First-principles data

formula; space group; case; method; remark; result; measured
α-germanium; -; -; DFT-LDA; -; B0 71 GPa; bulk modulus 75 GPa (diamond, single crystal, adiabatic)
Cd₃Zn₃S₅Se; P3m1; -; MACE-MPA-0 (machine-learned potential); without LO-TO splitting; highest-frequency Γ mode without LO–TO splitting 305 cm-1; -
HfTiSi₂O₈; I4̄m2; -; WC; -; average volume per atom 10 Å3/atom; -
magnesium aluminum hafnium oxide (MgAl₂HfO₆); Imm2; -; DFT (PBE); -; average volume per atom 10 Å3/atom; -
tungsten molybdenum oxide (WMoO₆); P4/n; uniaxial strain ε = -1% along [100]; DFT (PBEsol); doubtful; hole effective mass mh* harmonically averaged over directions 1.791 m₀; -
magnesite (MgCO3); R-3c; -; DFT (PBE); -; theoretical direct band gap 5.725 eV; -
AuGa3; I4/mmm; -; DFT (PBEsol); -; "N(E) within ~0.2 eV of EF 0.388 states/eV per atom; average Fermi velocity 12.57 10⁵ m/s; energy relative to the Amm2 phase 29.72 meV per atom"; -
CoNi2B3; C2/m; at 3 GPa; WC; -; N(E) within ~0.4 eV of EF 0.367 states/eV per atom; -